DFT results

When LaCrCl2F4 (I4/mmm) is calculated with HSE06, the calculated band gap is 4.19 eV.
When HfNb2MoC4 (C2/m, No. 12) (+1.5% strain applied along the [001] axis) is calculated with vdW-DF-C09, the calculated band gap is 0.00 eV.
We ran HSE06+D3(BJ) on C12H8AgN5O3 (C2) (at 2 GPa) and found that its calculated band gap is 3.10 eV.
We ran HISS on GdY3Lu4O12 (Pm, No. 6) and found that its calculated band gap is 7.04 eV.
When hexagonal ZrO (under 20 GPa pressure) is calculated with HSE12s, the calculated band gap is 0.00 eV.
We ran HSE06 on C10H8I2N2Ni (C2/c, No. 15) and found that its calculated band gap is 2.33 eV.
We ran rVV10 on C6N6Te3 (P21/m) and found that its calculated band gap is 0.31 eV.
We ran r²SCAN on Mg2Ti4CN (P-3m1, No. 164) (-3% axial strain along [0001] at fixed cross-section) and found that its calculated band gap is 0.00 eV.
We ran PBEsol+U on ordered Mg2Si0.75Ge0.25O4 (Pm, No. 6) and found that its calculated band gap is 4.33 eV.
We ran AM05 on MgSc2Fe (P4/mmm, No. 123) ((001)-plane biaxial strain: +2%, cell clamped out of plane) and found that its calculated band gap is 0.00 eV.
When Rh3MnAs4 (Pm, No. 6) is calculated with HSE06, the calculated band gap is 0.00 eV.
We ran PBEsol+D3 on C18H16Se2 (P21/c, No. 14) and found that its calculated band gap is 2.47 eV.
When ordered Cs2Cd0.5Zn0.5Si (C2/m, No. 12) is calculated with revM06, the calculated band gap is 2.02 eV.
We ran LDA on CH4N2S (P21/c) and found that its calculated band gap is 4.19 eV.
We ran B3PW91 on half-Heusler TiPtGe (F-43m, No. 216) and found that its calculated band gap is 2.05 eV.
When Pb3GeO (Pm-3m, No. 221) is calculated with HSE06, the calculated band gap is 0.00 eV.
When In2Al5P6As (R3m, No. 160) (+1.5% isotropic strain within the (11-20) plane) is calculated with rMS-RPBEl, the calculated band gap is 1.40 eV.
When HfZrN2O (I4mm, No. 107) (at the lattice parameters of HfTiN2O) is calculated with B3PW91, the calculated band gap is 3.10 eV.
We ran HSE06 on Cu2GaAsSe4 (I-4, No. 82) and found that its calculated band gap is 1.20 eV.
When FeF2 (I4/mmm) is calculated with HISS (remark: doubtful), the calculated band gap is 5.27 eV.
We ran rev-vdW-DF2 on eriochalcite (H4CuO2Cl2) (under 2.5 GPa pressure) and found that its calculated band gap is 0.49 eV.
We ran PBEsol on MoFe2Pt (I-4m2) (remark: doubtful) and found that its calculated band gap is 0.00 eV.
When C5H5N3S (P-1) is calculated with MS1, the calculated band gap is 2.37 eV.
We ran HISS on CaY2Au2AgIn3 (Cm, No. 8) and found that its calculated band gap is 0.00 eV.
When ordered RbMg0.5Cd0.5F3 (Fm-3m, No. 225) is calculated with r2SCANh, the calculated band gap is 6.94 eV.
We ran PBEsol on TaVPd (P4mm, No. 99) and found that its calculated band gap is 0.00 eV.
In experiments on CdO (Fm-3m), the optical gap is 2.5 eV (direct). We ran WC on CdO (Pm-3m, No. 221) and found that its calculated band gap is 0.00 eV.
When LiCuAg2Cl4 (Amm2, No. 38) is calculated with PBEsol, the calculated band gap is 0.75 eV.
We ran GW (G₀W₀@HSE06) on ordered In0.2Ga0.8P0.2Sb0.8 (I-4, No. 82) (at the lattice parameters of InAl4PSb4) and found that its calculated band gap is 1.05 eV.
When BaSrHfS4 (P21/m, No. 11) is calculated with PBEsol0, the calculated band gap is 4.06 eV.
When C31H19N3 (Cc) is calculated with CAM-B3LYP, the calculated band gap is 5.98 eV.
When V5Ru4Co (P4/mmm) (-0.75% biaxial strain in the (001) plane) is calculated with PBEsol, the calculated band gap is 0.00 eV.